| crystal | symmetry | observed | theory | result |
|---|---|---|---|---|
| Rb₆H₄Se | No. 63 | - | HSE06 hybrid DFT | calculated lowest direct bandgap 3.11 eV; calculated Eg (with SOC) 3.07 eV |
| CuScSnTeSe₂ | No. 63 | - | HSE06 hybrid DFT | calculated lowest direct bandgap 1.07 eV; calculated Eg (with SOC) 0.31 eV; calculated minimum vertical band gap in the presence of SOC 1.00 eV |
| NbZn₁₆ | No. 63 | - | r2SCAN meta-GGA | niobium 4d occupation number per atom 5.5; Nb 4d-band center vs. EF (occupied states) -2.16 eV; zinc 3d occupation number per atom 10; Zn 3d-band center vs. EF (occupied states) -7.93 eV |
| CuPtCl₄ | No. 15 | - | r2SCAN+U+rVV10 | average QTAIM charge of Cu 1.00 e; average QTAIM charge of Pt 0.65 e; average QTAIM charge of Cl -0.41 e |
| Cs2AgMgF6 | P4/mmm | - | r2SCAN meta-GGA | effective mass of electrons 0.68 m₀ |
| Tl2PuBr2Cl4 | C2/m | - | r2SCAN+U | average QTAIM charge of Tl 0.78 e; average QTAIM charge of Pu 2.21 e; average QTAIM charge of Br -0.59 e; average QTAIM charge of Cl -0.65 e |
| Mg₄IrPd₂ | No. 166 | - | r2SCAN meta-GGA | average QTAIM charge of Mg 1.54 e; average QTAIM charge of Ir -2.15 e; average QTAIM charge of Pd -2.01 e |
| Rb₃K₂AgF₆ | No. 12 | - | r2SCAN meta-GGA | closest Ag–F contact distance 2.55 Å; closest K–F contact distance 2.65 Å; closest Rb–F contact distance 2.74 Å |
| MgFeSn₄ | No. 140 | - | r2SCAN meta-GGA | average QTAIM charge of Mg 1.56 e; average QTAIM charge of Fe -0.25 e; average QTAIM charge of Sn -0.33 e |
| TiFe₂₂B₆ | No. 225 | - | r2SCAN meta-GGA | Vzz at the Ti nucleus 0.00 ×10²¹ V/m²; Vzz at the B nucleus 0.37 ×10²¹ V/m²; B quadrupolar asymmetry parameter ηQ 0.00; B quadrupolar coupling constant CQ (absolute value) 0.363 MHz; highest nuclear quadrupole resonance frequency of boron 0.182 MHz |
| Mn(SO₄)₂ (manganese(IV) sulfate) | No. 12 | - | r2SCAN+U+rVV10 | S quadrupolar coupling constant CQ (absolute value) 8.66 MHz; highest nuclear quadrupole resonance frequency of sulfur 4.33 MHz |
| Zr₃N | No. 67 | - | r2SCAN meta-GGA | plasma frequency ωp 2.33 eV; Fermi-surface rms average of vF 2.63 ×10⁵ m/s; ρ0 × λ 26.2 ×10⁻¹⁶ Ω m²; minimum plasma frequency 2.16 eV; maximum plasma frequency 2.60 eV; resistivity × MFP along the best axis 21.8 ×10⁻¹⁶ Ω m² |
| Cs₂Cu₂AuI₆ | No. 12 | - | r2SCAN+rVV10 | iodine 5p occupation number per atom 5.4; centroid of the occupied I 5p PDOS (E_VBM = 0) -2.60 eV |
| Ba₈As₅Se | No. 82 | - | r2SCAN+rVV10 | closest Ba–As contact distance 3.28 Å; closest Ba–Se contact distance 3.31 Å |
| Ba₃Mg₂Au₄In₂ | No. 164 | - | r2SCAN meta-GGA | real dielectric function ε1(633 nm) -8.0; ε2 at 633 nm 14 |
| Bi4SeS5 | C2/m | - | r2SCAN shifted to the HSE06 gap + SOC | refractive index at 589 nm at 6° to the c axis 3.89; refractive index n along [010] at λ = 589 nm 4.18; refractive index at 589 nm nearly normal to the bc plane 4.29 |
| scheelite-type LiBiF₄ | - | - | r2SCAN meta-GGA | me* (DOS) 4.9 m₀; Nc at 300 K 2.7e+20 cm^-3; energy of the next conduction band above the lowest one 0.39 eV; effective mass of a hole (m*h) 3.9 m₀; hole density-of-states effective mass 4.9 m₀; hole effective density of states (Nv) at 300 K 2.7e+20 cm^-3 |
| Ba7AgSb2O2 | I4/mmm | - | r2SCAN+rVV10 | stiffness coefficient c11 66.0 GPa; stiffness coefficient c12 26.6 GPa; stiffness coefficient c13 23.7 GPa; stiffness coefficient c33 54.1 GPa; stiffness coefficient c44 18.5 GPa; stiffness coefficient c66 21.8 GPa |
| YScTa2Ge2 | P4mm | - | r2SCAN meta-GGA | Vzz at the Ta nucleus 8.17 ×10²¹ V/m²; Ta quadrupolar asymmetry parameter ηQ 0.13; Ta quadrupolar coupling constant CQ (absolute value) 626 MHz; highest nuclear quadrupole resonance frequency of tantalum 134 MHz |
| delta-cadmium iodate | - | - | r2SCAN+rVV10 | intralayer electron effective mass 1.8 m₀; me* (DOS) 1.8 m₀; Nc at 300 K 5.8e+19 cm^-3; energy of the next conduction band above the lowest one 0.03 eV; effective mass of a hole (m*h) 3.1 m₀; in-plane mh* 3.7 m₀ |
| YRhPt₂Si₂ | No. 164 | - | r2SCAN meta-GGA | resistivity × MFP, worst axis 61.9 ×10⁻¹⁶ Ω m² |
| TaTe₃ | No. 11 | - | r2SCAN+rVV10 | reflectance at 450 nm 42 %; reflectance at 550 nm 44 %; reflectance at 633 nm 46 %; reflectance at 650 nm 45 % |
| Y₈PtSe₄S₃ | No. 166 | - | r2SCAN meta-GGA | average atomic basin volume of yttrium from Bader analysis 15.7 Å3; average atomic basin volume of platinum from Bader analysis 35.1 Å3; average atomic basin volume of selenium from Bader analysis 31.9 Å3; average atomic basin volume of sulfur from Bader analysis 27.9 Å3 |
| Cu₄Zn | No. 12 | - | r2SCAN meta-GGA | spectral width of the indefinite-permittivity range 0.00 eV; absorptive part ε2 of the interband dielectric function averaged from 800 to 2500 nm 6.4 |
| Ti6AlGe | P-6m2 | - | r2SCAN meta-GGA | real dielectric function ε1(633 nm) 4.7; ε2 at 633 nm 25 |
| Ge₃TeSe₂ | No. 36 | - | r2SCAN+rVV10 | Vzz at the Te nucleus -9.96 ×10²¹ V/m²; Te quadrupolar asymmetry parameter ηQ 0.37; Vzz at the Se nucleus -7.32 ×10²¹ V/m²; Se quadrupolar asymmetry parameter ηQ 0.37 |
| PtSe₂ (platinum diselenide) | No. 166 | PtSe2 (P-3m1): density 9.53 g/cm³ | r2SCAN+rVV10 | G-modulus 24.1 GPa; Young's modulus E 61.2 GPa; Poisson's ratio (μ) 0.27; mass density 8.89 g/cc; bulk modulus B 28.0 GPa; universal anisotropy 4.9 |
| CaCu6Sn2 | P4/mmm | - | r2SCAN meta-GGA | optical absorption per unit volume of a small spherical particle in water between 400 and 700 nm 22 μm²/μm³; optical absorption per unit volume of a small spherical particle in water between 700 and 1350 nm 5.9 μm²/μm³ |
| VFeIrGa | No. 216 | - | r2SCAN meta-GGA | closest Fe–Ga contact distance 2.58 Å; closest V–Fe contact distance 2.58 Å; closest V–Ir contact distance 2.58 Å |
| Rh2RuO6 | P42/mnm | - | r2SCAN meta-GGA | plasma frequency ωp 2.04 eV; Fermi-surface rms average of vF 2.11 ×10⁵ m/s; ρ0 × λ 27.5 ×10⁻¹⁶ Ω m²; minimum plasma frequency 1.79 eV; maximum plasma frequency 2.15 eV; resistivity × MFP along the best axis 25.7 ×10⁻¹⁶ Ω m² |
| Fr₂Ca₃I₈ | No. 12 | - | r2SCAN+rVV10 | average atomic basin volume of francium from Bader analysis 45.4 Å3; average atomic basin volume of calcium from Bader analysis 14.7 Å3; average atomic basin volume of iodine from Bader analysis 56.3 Å3 |
| BaFe₂Nb₄O₁₄ | No. 2 | - | r2SCAN+U | Vzz at the Ba nucleus 21.3 ×10²¹ V/m²; Ba quadrupolar asymmetry parameter ηQ 0.74; Ba quadrupolar coupling constant CQ (absolute value) 121 MHz; highest nuclear quadrupole resonance frequency of barium 66.0 MHz; Vzz at the Fe nucleus 1.19 ×10²¹ V/m²; Fe quadrupolar asymmetry parameter ηQ 0.65 |